Calculated properties

Pb₄SeSTe₂ in No. 10
functional: DFT-r2SCAN
calculated smallest valence-to-conduction band gap at the same k-point: 0.730 eV

Na$_2$Mn$_2$AsSb in P4mm, tetragonal, +1.2% uniaxial strain along [110]
functional: DFT-PBEsol
a-axis lattice constant: 4.184 Å
lattice parameter c: 7.217 Å
ρ: 4.635 g/cc
⟨d$_{NN}$⟩: 2.735 Å
shortest Na nearest-neighbour distance: 3.102 Å
longest Na–X distance (X = first-shell neighbor): 3.661 Å

Sr$_2$TiMnO$_6$ in P4/mmm, tetragonal
functional: DFT-HSE06
remark: not the ground state
net magnetization: 0.3 μ_B/atom

ThCr2Si2-type SrCo$_2$P$_2$ in I4/mmm, tetragonal
functional: TPSS
average DOS within approximately ±0.2 eV of the Fermi level: 0.627 states/eV per atom
degree of spin polarisation around E$_F$: 34.38 %
largest on-site spin moment: 0.400 μB

Bi$_2$Sb$_2$Se$_3$Te$_3$ in Pm, monoclinic
functional: PBE+D3(BJ)
atomic volume: 30 Å3/atom

HfWTi$_2$Si$_4$ in Pm, monoclinic, +0.8% uniaxial strain along [100]
functional: PET-MAD-S 1.6 (machine-learned potential)
atomic volume: 15 Å3/atom

PtPdNi$_2$Ge$_4$ in Pm, monoclinic, +2% biaxial strain in the (001) plane, other dimensions held
functional: WC
calculated electronic band gap: 0.0 eV

Ba$_3$O$_2$S in I4/mmm, tetragonal
functional: SevenNet-0 (machine-learned potential)
lowest ω$_{opt}$(Γ) (< 0 if imaginary): -111.0 1/cm

MoSSe, freestanding sheet, +1% biaxial strain in its plane
functional: Stillinger-Weber (force field)
remark: without LO-TO splitting
highest optical phonon frequency at Γ: 490 1/cm

CoCd3O4 in Pm
functional: DFT-HSE06
net magnetization: 0.0 μ_B/atom

CoFe in Cmmm
functional: DFT-PBE
remark: doubtful: it includes the strain energy of another functional's geometry
energy per atom referenced to the CsCl-type structure: 52.75 meV per atom

příbramite (CuSbSe2) in Pnma
functional: DFT-HSE06
calculated smallest valence-to-conduction band gap at the same k-point: 1.262 eV